{"formula": "lithium tellurite", "sg": "No. 36", "xc": "r²SCAN+rVV10", "total magnetic moment per atom [Bohr magnetons per atom]": 0.0}
{"formula": "Nb2TeSeCl2", "sg": "No. 156", "xc": "r²SCAN+D4", "calculated density [g/cm³]": 5.67}